{"formula": "Nb3TaSe8", "sg": "P2/m, No. 10", "xc": "SevenNet-l3i5 (machine-learned potential)", "Hill-averaged shear modulus GH [GPa]": 42.79, "Hill-averaged Young's modulus [GPa]": 107.6}
{"formula": "GeSi5", "sg": "P3m1, No. 156", "xc": "DFT (PBEsol)", "Hill-averaged shear modulus GH [GPa]": 60.41, "Hill-averaged Young's modulus [GPa]": 148.0, "C11 [GPa]": 178.1, "C12 [GPa]": 50.38, "C13 [GPa]": 40.97}